Simulation summary

Task: estimate the RPBE on rescaled r²SCAN geometries result for an added nitrogen atom in amorphous W36Si14N50 (in one cell, at the most stable site, with nearby atoms Si 1.69, W 1.87, W 2.17 Å away, without zero-point energy) (remark: not checked against measurements; a learned potential made the glass).
Answer: solution energy at the most stable site (per atom, from N2 gas) -0.86 eV

Q: What does r2SCAN give for amorphous Ta50C25N25 with one Ta atom replaced by Ga (site-averaged) (remark: not checked against measurements; a learned potential made the glass; only 2 sites gave a value; sites were chosen for an easy hop of the host's atom)?
A: The barrier to hop into a neighbouring Ta vacancy is 0.34 eV.

Task: estimate the PBE0-D3(BJ)//ωB97X-D3(BJ) result for the gas-phase dissociative ionization e⁻ + GaMe3(thf) → GaMe2(thf)⁺ + CH3 + 2 e⁻ (thf: tetrahydrofuran) (remark: not checked against measurements).
Answer: thermochemical threshold energy at 0 K 7.88 eV

Q: What does HSE06//r²SCAN+rVV10 give for the reaction H(surface) + 1/2 F2(g) → F(surface) + 1/2 H2(g) on diamond(100)-(2×1), with one H on each dimer atom, after replacing 7.9 H per nm² by F (1.01 nm² cell) (remark: r2SCAN+rVV10 missed its lab check on metals)?
A: The mean reaction energy (from zero up to this coverage) is -1.98 eV.

Q: What does PBEsol ΔSCF on r²SCAN+rVV10 geometries give for a Si atom (bonded to 3 H and N, and to N of the surface) of intact adsorbed trisilylamine on clean (100) facet of the cubic polymorph of TaN (distorted structure) (areal coverage of 0.65 per square nanometer) (remark: its lab check passed, but had no case like this; the thin slab distorts; the surface is metastable, as it has a lower form; the slab is probably too thin, so it may be 0.4 eV off; at best metastable, as a reacted form is lower; a bond of the surface opens)?
A: The core-level Si 2p3/2 binding energy (from the Fermi level, calibrated to one measured line) is 101.76 eV.

Task: estimate the r²SCAN+rVV10 on r²SCAN geometries result for one impact of a neutral 50 eV Ar atom on amorphous SiO2 (1.4 free OH nm⁻²) (polar angle 75° from the surface normal, flight line 1.09 Å from O 0.7 Å down from the top and 0.87 Å from Si 1.7 Å down from the top, slab temperature 0 K) (remark: not checked against measurements; one trajectory, not a mean; a learned potential made the glass).
Answer: lasting energy change (of the relaxed slab and whatever left it, at rest, over the untouched slab and the free projectile) 2.23 eV

Task: estimate the r2SCAN result for the N-Si pair (N_O–Si_Al) in rhombohedral LAO in R-3c, No. 167 (charge +4, C1 symmetry, local vibrational mode: the highest of 5 found about its light atoms) (remark: its lab check passed, but had no case like this).
Answer: harmonic wavenumber 1040 cm-1, harmonic wavenumber (³⁰Si in place of ²⁸Si at the defect's Si) 1027 cm-1, harmonic wavenumber (¹⁵N in place of ¹⁴N at the defect's N) 1037 cm-1 and harmonic wavenumber (¹⁸O in place of ¹⁶O at an O 1.60 Å from the defect's Si) 1030 cm-1

Q: What does rev-vdW-DF2//r²SCAN+rVV10 give for the reaction Zr* + 4 F* + 4 H2O(g) → Zr vacancy + Zr(OH)4(g) + 4 HF(g) at a top Zr atom (originally bonded to 6 F; already out on the surface, 6.4 Å from its lattice site) on fluorinated monoclinic ZrO2(-111) surface at a F coverage of 18.0 nm⁻² (for a reconstructed variant of the surface, lateral cell area 1.33 nm²) (remark: r2SCAN+rVV10 missed its lab check on which materials etch; the surface has many rebuilt forms, and lower ones may exist; the surface is metastable, as it has a lower form)?
A: The overall reaction energy per atom removed is 4.31 eV.

Q: What does r²SCAN+rVV10 give for the reaction P-O + HBr → P-Br + H-O of one molecule with one P-O bond in borophosphosilicate glass with a 3:2:14 molar ratio of boron to phosphorus to silicon (model composition Si28B6P4O75) (for one reaction site picked to give a low-energy transition state, where O joining 1 B and 1 P at 110° is displaced from P bonded to 4 O, breaking a 1.56 Å bond) (remark: the glass is a bond-switching model; the molecule is no longer intact at the start)?
A: The calculated gap of the cell at Γ (with the molecule beside it, before it reacts) is 4.56 eV.

Task: estimate the rev-vdW-DF2//r²SCAN+rVV10 result for the removal of one surface atom as SnF4(g) on initially bare rutile SnO2(110), after adsorbing 7.0 HF per nm² (1.29 nm² cell) (remark: not checked against measurements; an upper bound; sensitive to the slab's thickness).
Answer: removal energy (at the easiest site found, with any ligands taken from the surface) 4.18 eV

Task: estimate the r2SCAN result for Os in solid solution in titanium monocarbide in Fm-3m, No. 225 (chemical potentials bounded by the elemental phases or spontaneous vacancy formation, competing compounds not considered) (remark: this method missed its lab check; this route is in doubt).
Answer: equilibrium activation energy of diffusion by Ti vacancies, from its most stable site (Ti-rich) 10.80 eV, equilibrium activation energy of diffusion by C vacancies, from its most stable site (Ti-rich) 5.49 eV, equilibrium activation energy of diffusion by Ti vacancies, from its most stable site (C-rich) 10.00 eV and equilibrium activation energy of diffusion by C vacancies, from its most stable site (C-rich) 7.89 eV

Task: estimate the DD-r²SCAN result for Na substituting for Cu in cuprite (copper(I) oxide) (most stable geometry for each charge state) (remark: not checked against measurements).
Answer: relaxation volume (charge 0) 7.4 Å³, slope of the formation energy with tensile biaxial strain in the (001) plane (charge 0) -15 meV/%, slope of the formation energy with tensile strain under uniaxial stress along [110] (charge 0, minimum over orientations) -12 meV/% and slope of the formation energy with tensile strain under uniaxial stress along [110] (charge 0, maximum over orientations) 4 meV/%

Task: estimate the transition-state theory with Eckart tunneling on ωB97M-V//ωB97X-D3(BJ) result for the gas-phase silylation Rh(hfac)(CO)2 + SiHCl3 → Rh(SiCl3)(CO)2 + Hhfac (Hhfac: hexafluoroacetylacetone (enol), hfac: hexafluoroacetylacetonate) (remark: not checked against measurements).
Answer: log10 of the reaction probability per collision (100 °C, high-pressure limit) -17.4, log10 of the reaction probability per collision (200 °C, high-pressure limit) -14.8, log10 of the reaction probability per collision (300 °C, high-pressure limit) -13.2 and log10 of the reaction probability per collision (400 °C, high-pressure limit) -12.0

Task: estimate the r2SCAN result for an O atom (bonded to 4 In; 3.61 Å from the defect) at an O vacancy (charge 0; the missing O was bonded to 3 In and 1 Ga; nearest metals In at 1.7 Å, In at 2.0 Å, Ga at 2.4 Å, In at 2.7 Å and In at 3.6 Å) in amorphous indium-gallium oxide (3:1 In:Ga) (remark: not checked against measurements; a learned potential made the glass; with the core hole its sign may differ).
Answer: initial-state O 1s binding-energy shift (relative to its element's mean in the defect-free film) 0.06 eV and initial-state O 1s binding-energy shift (relative to the same atom without the defect) -0.03 eV

Task: estimate the ωB97X-D3(BJ) result for the gas-phase abstraction Al(CH3CH(CH3)O)(CH3)2 + O → Al(CH3C(CH3)O)(CH3)2 + OH.
Answer: Hirshfeld charge on the Al in the first product 0.62 e, O-H distance (new bond in the second product) 0.98 Å, O-H Mayer bond order (new bond in the second product) 0.99 and Hirshfeld charge on the O in the second product -0.17 e

Task: estimate the harmonic transition-state theory on r²SCAN+rVV10//rev-vdW-DF2 result for the reaction SiH3CH3* → CH3* + SiH3* on Ru/Si-terminated CsCl-type RuSi(110) precovered with 3.1 PF3 per nm² (in-plane cell area 0.97 nm²) (remark: the same calculation in rev-vdW-DF2 missed its lab check on clean surfaces' barriers; it may split as it lands; the surface itself rearranges).
Answer: log10 of the forward rate constant in s⁻¹ (200 °C) 0.5, log10 of the forward rate constant in s⁻¹ (300 °C) 2.6 and log10 of the forward rate constant in s⁻¹ (400 °C) 4.1

Task: estimate the r2SCAN result for Co substituting for Ge in zinc-blende GeSi (ordered structure, neutral charge state with 1 unpaired electron) (remark: rough, as its electronic state depends on the k-points).
Answer: displacement of Co from the lattice site 0.05 Å

Q: What does HSE06 give for interstitial-type O defect near the boundary of non-crystalline HfO2 on non-crystalline InGa3Zn2O8 (5.9 Å into the amorphous InGa3Zn2O8 from interface 1, bonded to 1 Ga + 1 O + 1 Zn at charge 0, bonded to 3 Ga at charge -2, Fermi level at the VBM of amorphous InGa3Zn2O8, against O2 molecules) (remark: one site in one model; not checked against measurements)?
A: The formation energy (charge 0) is 1.29 eV.

Q: What does TASK give for interstitial-type O defect near the boundary of non-crystalline HfO2 on non-crystalline InGaZnO4 (0.0 Å into a-HfO2 from interface 1, q = +2: 2 O neighbours, q = -2: 1 Ga + 1 Hf + 1 Zn neighbours) (remark: one site in one model; the glass itself may hold the carrier; includes a wider rearrangement of the stack; the defect moves or rebonds away from this site; the same calculation in HSE06 missed its lab check)?
A: The transition level above valence band of amorphous InGaZnO4 (+1/0) is 0.39 eV.

Task: estimate the PW6B95-D3(BJ)//ωB97X-D3(BJ) result for the reactant complex of the gas-phase protolysis Ti(CH3)Cl3 + CH3CH(CH3)OH → Ti(CH3CH(CH3)O)(CH3)Cl2 + HCl (singlet) (remark: not checked against measurements).
Answer: enthalpy at 298 K relative to the separated reactants -50.7 kJ/mol

Q: What does r2SCAN give for a regular O atom near the interface of SiO2 on 4H-SiC(1-100) (2.0 Å into the amorphous SiO2 from interface 1, total charge +1, reaction: among the atoms of H in a bond of the channel, a step that breaks C-H and forms O-H) (remark: one path at one site in one model; a more direct path may be much lower; not checked against measurements)?
A: The forward barrier is 1.71 eV.

Task: estimate the r2SCAN result for InP (F-43m) with Ti replacing 3.12% of the In atoms (6.1×10²⁰ cm⁻³) (neutral dopants in periodic images, cell of undoped host at r2SCAN+rVV10, -42m, no SOC) (remark: not checked against measurements; another form is close in energy, and other methods may prefer it).
Answer: share of the conduction band edge on Ti 0.3 % and spin splitting of the conduction band edge (minority minus majority) 0.004 eV

Q: What does RPBE on r²SCAN+rVV10 geometries give for FE PbTiO3 (tetragonal, P4mm, (001) orientation) between the Ru-terminated faces of two RuAl(001) electrodes shorted together (16-cation-plane film, TiO2-terminated at the bottom and PbO-terminated at the top, RuAl (CsCl type) strained to the film in-plane lattice, sharp interfaces, single domain, polarization down, away from the top electrode) (remark: the same calculation in HSE06 missed its lab check; the electrode is strained by up to 8.0%; carriers spilled into the film in r2SCAN+rVV10, so barriers and fields reflect a pinned band edge, not the interface)?
A: The electron barrier (interface that the polarization points away from) is 0.29 eV, the electron barrier (interface that the polarization points toward) is -0.23 eV, the hole barrier (interface that the polarization points away from) is 1.46 eV and the hole barrier (interface that the polarization points toward) is 1.99 eV.

Task: estimate the rev-vdW-DF2//r²SCAN+rVV10 result for the etch step *Ga + *NH2 + HCl(g) → *Ga-Cl + NH3(g) (HCl turning NH2 into NH3) on GaN(0001) with three NH2 and one NH3 per four top-layer Ga atoms, one on each (surface area of 1.05 nm² per cell) (remark: not checked against measurements; a higher saddle may lie on the way; the polar slab has an unscreened field; the saddle covers only a later part of the step; the saddle covers only part of the step; the saddle may be that of another motion).
Answer: reverse barrier (from the adsorbed products) 1.02 eV

Task: estimate the ωB97X-D3(BJ) result for the gas-phase formation of CH3Si(CH3)2PH2 and H2 from SiH(CH3)3 and PH3 by protonolysis.
Answer: reaction entropy at 298 K and 1 bar -20.2 J/(mol K) and zero-point contribution to the reaction enthalpy -10.9 kJ/mol

Q: What does r2SCAN give for ZnS in F-43m (in shear on (111) along [11-2], other stresses relaxed) (remark: not checked against measurements; another distortion may set in much earlier)?
A: The engineering shear strain at the peak stress is 52.5 %.

Q: What does HSE06 give for Sc on Hf's site next to a vacancy of O in monoclinic HfO2 in P21/c (charge +2, spin 1/2, on the O site with 3 Hf at a mean 2.08 Å, about C1 symmetry, nucleus: O with 3 Hf at 2.04 to 2.19 Å, 2.56 Å from the atom with the most spin)?
A: The principal ¹⁷O hyperfine value (smallest in size) is -2.53 MHz, the principal ¹⁷O hyperfine value (middle in size) is -3.09 MHz, the principal ¹⁷O hyperfine value (largest in size) is -53.5 MHz and the core-polarization part of the isotropic ¹⁷O hyperfine coupling is 14.3 MHz.

Q: What does PBE0-D3(BJ)//ωB97X-D3(BJ) give for the gas-phase protolysis AlHCl2 + H2 → AlH2Cl + HCl?
A: The reaction enthalpy at 298 K is 143.3 kJ/mol.

Q: What does rev-vdW-DF2 give for a single Al adatom on bare WC(0001), ending in W (remark: the same calculation in r2SCAN+rVV10 missed its lab check on metal adatoms)?
A: The adsorption energy from the free atom (negative if bound) is -3.194 eV.

Q: What does LAK with a full core hole on r²SCAN geometries give for the mean spectrum of 8 random O atoms in In-Ga-Zn oxide (amorphous, 1:3:2 metal atomic ratio) (undefected host, quenched structure no. 6, broadening width 1 eV, energies corrected to reproduce the experimental peak in ZnO) (remark: such values missed their lab check; a learned potential made the glass)?
A: The onset of the O K-edge absorption (where the cross-section reaches 0.25 Mb) is 532.34 eV, the centroid of the O K-edge absorption (over 528 to 548 eV) is 538.72 eV, the peak energy of the O K-edge absorption (1st of 2 peaks) is 534.7 eV and the peak energy of the O K-edge absorption (2nd of 2 peaks) is 545.8 eV.

Q: What does r²SCAN+rVV10 give for the reaction Si-O + CH3OH → Si-OCH3 + H-O of one molecule with one Si-O bond in amorphous-phase Si2N2O (single site chosen for a low-energy TS and product: bond length 1.63 Å, Si under attack bound to 3 O and 1 N, departing O bound to 2 Si with a bond angle of 120°) (remark: this method missed its lab check on reaction energies; a learned potential made the glass; the attacked bond doesn't fully break)?
A: The reaction energy (from the free gas and the empty glass, negative if favourable) is -0.69 eV.

Task: estimate the rev-vdW-DF2 result for the dissociation of adsorbed HfH(NH2)F into adsorbed Hf(NH2)F and H on the Hf/N-terminated HfN(100) surface (remark: this method puts whole depositions too far uphill).
Answer: reaction energy (each species adsorbed separately) 0.31 eV